Calculated properties

Formula  Space group  System  Method  Remark  Result
monoclinic Ga2O3  -  Pd_i migration, path: the lowest for long-range travel along one line, charge 0  DFT-HSE06  not checked against measurements  migration barrier 0.44 eV; pressure derivative of the migration barrier, dE_m/dP -0.9 Å^3; biaxial strain sensitivity of the activation energy for migration, (001) plane, tension positive 14 meV/%; change in migration barrier per unit tensile strain, uniaxial stress along [100] -5 meV/%
Rh(hfac)(CO)2/H2O thermal ALD process for Rh on Rh(111)  -  doses: 10 Pa for 2 s then 100 Pa for 10 s, with 5 s purges, hfac: hexafluoroacetylacetonate  a mean-field microkinetic model on optB88-vdW//rev-vdW-DF2 (worse than guessing on published processes)  this model missed its lab check; the model has no sink for the precursor's carbon, so any that stays limits growth; self-limited growth  net GPC (Rh, 300 °C) 3.2 atoms/nm²; net GPC (Rh, 400 °C) 2.8 atoms/nm²
gas-phase dissociative ionization e⁻ + InMe3(PH3) → InMe3 + PH3⁺ + 2 e⁻  -  -  B2GP-PLYP-D3(BJ)//ωB97X-D3(BJ)  not checked against measurements  thermodynamic threshold energy at 0 K 10.04 eV
gaseous Co(MeCp)2  -  name: bis(methylcyclopentadienyl)cobalt  r2SCAN-D4//ωB97X-D3(BJ)  not checked against measurements  EA (vertical) 0.12 eV; adiabatic electron affinity (EA_a) 0.44 eV; vertical detachment energy (VDE) of the anion 1.03 eV
amorphous multicomponent oxide with In, Ga and Zn cations in a mole ratio of 5:1:3  -  O atom (neighbours Zn at 1.92 Å (which has 4 O), In at 2.04 Å (6 O), In at 2.06 Å (6 O)), defect-free, melt-quenched sample 4, broadened by 1 eV, energy scale aligned to the experimental peak of ZnO  r2SCAN with half a core hole  such values missed their lab check; a learned potential made the glass  oxygen K-edge XAS onset (0.25 Mb cross-section threshold) 531.27 eV; centroid energy of the O K-edge absorption spectrum between 528 and 548 eV 538.66 eV; E_peak (O K-edge XAS, peak 1 of 4) 533.4 eV; hν at the 2nd of 4 O K-edge absorption maxima 537.0 eV; oxygen K-edge NEXAFS peak position (3rd peak out of 4) 540.5 eV; energy of the 4th of 4 peaks in the oxygen K-edge X-ray absorption spectrum 547.0 eV
Si(100)-p(2×2) (clean, buckled dimers)  -  band of the antisymmetric N-C stretch of CH3 bonded to N (mixed with the skeletal bend at Si bonded to N and three Si; rock of CH3 bonded to N; one mode per cell) at the reacting site after the step SiMe3(NMe2) → SiMe3* + NMe2*, lateral cell size 1.2 nm²  r2SCAN+rVV10  not checked against measurements; this method's intensities are noisy on Si and Ge, and weak ones by twofold or more; the product may have lower forms  out-of-plane IR intensity per cell 1.2 km/mol
wz-ZnO with a cation-site Ca concentration of 8.33%  -  (0001) layer biaxially strained by -2%, one quasi-random Zn44Ca4O48 structure, one polar domain  DFT-r2SCAN  not checked against measurements  elastic stiffness C11 199 GPa; elastic stiffness C12 129 GPa; elastic stiffness C13 118 GPa; elastic stiffness C33 228 GPa; elastic stiffness C44 31 GPa
O interstitial in amorphous Ga-Zn-O (Ga:Zn = 2:1)  -  site hosting a peroxide anion at net defect charge 0, cation–O distances 1.89 Å (Ga) and 2.22 Å (Zn) for one atom, 1.86 Å (Ga) and 2.05 Å (Zn) for the other, electron chemical potential at the CBM, ½O2 reference state  DD-PBE0  a learned potential made the glass; not checked against measurements, and a related check on crystals missed; one site in one model  formation energy at charge 0 1.06 eV; formation energy at charge -2 -3.35 eV
an isolated pair of neutral Cr and Sn atoms  -  lowest electronic state found, relative to the separate atoms  scalar-relativistic PBE0  not checked against measurements  energy relative to the separated atoms at R = 0.7 Å 604.0 eV; energy relative to the separated atoms at R = 0.8 Å 369.7 eV; energy relative to the separated atoms at R = 0.9 Å 239.5 eV; energy relative to the separated atoms at R = 1 Å 159.7 eV; energy relative to the separated atoms at R = 1.1 Å 106.5 eV; energy relative to the separated atoms at R = 1.2 Å 70.91 eV
Au3 cluster on Cu(111)  -  unreacted with the surface  DFT-PBEsol  the same calculation in r2SCAN+rVV10 missed its lab check  energy of the heaped or upright form less the flat-lying form 1.05 eV
amorphous ZrO2 between TiN(001) electrodes  -  Zr atom (bonded to 5 O at 1.98 to 2.29 Å and 1 N at 2.26 Å; 2.3 Å into the amorphous ZrO2 from the electrode's outer plane) in a stack  r2SCAN ΔSCF  atoms' shifts narrowly missed their lab check; one small model of the interface; the stack has a lower, rebuilt form; a final state screened by an electron from the metal, up to 1 eV under the poorly screened one; the oxide's binding energies are probably too high  offset of the solid's Fermi-referenced Zr 3d binding energy from the vacuum-referenced Zr 3d ionization energy of gaseous ZrF4 -9.45 eV
gas-phase reaction Co(CO)2(NO)(PH3) → Co(CO)2(NO) + PH3  -  -  r2SCAN-D4//PBE0-D3(BJ)  this method missed its lab check; the functionals disagree widely; the program warned about an electronic state  BDE at 298 K 155.4 kJ mol⁻¹
amorphous multicomponent oxide with In, Ga and Zn cations in a mole ratio of 2:1:2  -  Zn atom (neighbours O at 1.93, 2.03, 2.05 and 2.14 Å; H at 1.79 Å; nearest metal Zn at 2.88 Å; 1.79 Å from the defect) at interstitial H (charge -1; as H on metal; nearest metals Zn at 1.8 Å, In at 1.8 Å, Zn at 3.0 Å, Ga at 3.0 Å and In at 3.0 Å)  DFT-r2SCAN  such values missed their lab check; a learned potential made the glass; usually not the lowest form at this charge; includes a lasting rearrangement of the glass  nuclear quadrupole coupling constant C_Q of ⁶⁷Zn 19.4 MHz; ηQ 0.80
InGaZnO4  P2/m  Zn on Ga's site next to Zn on Ga's site, Ga and Zn ordered in rows, charge -1, spin 1/2, about Cs symmetry, nucleus: Zn with 4 O at 1.94 to 2.00 Å, 2.46 Å from the atom with the most spin  PBEsol on HSE06 geometries  the isotropic part lacks core polarization  ⁶⁷Zn Fermi contact parameter a -16.8 MHz; b(⁶⁷Zn) (hyperfine convention A∥ = a + 2b) 6.03 MHz
OH-terminated amorphous SiO2 (4.1 OH nm⁻²)  -  reaction [C5H13O2Si]* + Mo(cht)(CO)3 → [C5H13O2Si]Mo(cht)(CO)2* + CO (Mo(cht)(CO)3 = tricarbonyl(cycloheptatriene)molybdenum) at a full inhibitor layer of trimethoxy(propyl)silane (bound by Si(nPr)(OMe)3 + H* → SiC5H13O2* + CH4O; 2.8 per nm²), less one molecule per cell,, A = 1.45 nm², P = 10 Pa  transition-state theory on optB88-vdW//r2SCAN+rVV10  not checked against measurements; from a constrained structure, not a true saddle; one patch of a glass that a learned potential made; the constraint may raise the top; the slab has a lower form; with estimated vibrations  log10(k/s⁻¹) from the adsorbed state at 250 °C -8.0
step in which adsorbed AlI2 and adsorbed NiCl2 react to give adsorbed AlClI2 and adsorbed NiCl on Al/Ni-terminated NiAl(110)  -  -  rev-vdW-DF2  further bonds break past the saddle  d(Ni–Cl) at the transition state for the bond being cleaved 2.39 Å; dTS(Al-Cl), forming bond 3.17 Å; transition-state imaginary-mode wavenumber with immobile slab atoms, sign dropped 27 cm-1; net adsorbate charge at the transition state from Bader analysis -1.00 e; ΔE_ZPE‡ for the forward reaction -0.02 eV